CuCl on Al-terminated θ-CuAl2(001) with 5.5 preadsorbed Cl atoms per nm² (supercell area of 1.46 nm²) was studied in rev-vdW-DF2 (remark: the layer rearranges into a higher form than its reference, and a lower one may exist), where its work function change upon adsorption, ΔΦ equals 0.17 eV and its wavenumber of the stiffest harmonic adsorbate mode equals 296 1/cm.

Ni(acac) adsorbed on Al/Ni-terminated NiAl(110) precovered with 12.8 Al per nm² (0.94 nm² cell, acac: acetylacetonate) was studied in rev-vdW-DF2 (remark: an adsorbed state may be short-lived), where its work function change upon adsorption, ΔΦ equals -0.15 eV and its wavenumber of the stiffest harmonic adsorbate mode equals 3042 1/cm.

Within r2SCAN+rVV10, HfCl4 adsorbed on bare Al(111) (coverage 0.91 per nm², intact) is found to have an adsorption-induced work function change of 0.79 eV.

the OH adsorption complex on clean Ti(0001) (non-dissociative adsorption, θ = 0.84 nm⁻²) was studied in r2SCAN+rVV10 (remark: the slab's magnetism is unchecked; the slab's magnetism is probably much exaggerated; at best metastable, as a reacted form is lower in r2SCAN+rVV10), where its adsorption-induced work function change equals -0.35 eV and its adsorbate magnetic moment, Hirshfeld spin analysis, magnitude equals 0.10 Bohr magnetons.

AlMe3 adsorbed on bare RuAl(110) (coverage 1.00 per nm², intact) was studied in r2SCAN+rVV10, where its adsorption-induced work function change equals -0.47 eV.

Within rev-vdW-DF2, Al(N(CH3)2)(CH3) adspecies on the Al-terminated (110) surface of Al3Ta is found to have a work function change upon adsorption at one adsorbate per 1.4 nm² of -0.36 eV and a wavenumber of the stiffest harmonic adsorbate mode of 2993 1/cm.